DFT results

DD-RSH-CAM gives interstitial Zn in diamond-cubic Ge (Fd-3m) a nearest-neighbour Zn–Ge distance, charge state +2 of 2.56 Å, a nearest-neighbour Zn–Ge distance, charge state +1 of 2.54 Å and a nearest-neighbour Zn–Ge distance, charge state 0 of 2.55 Å.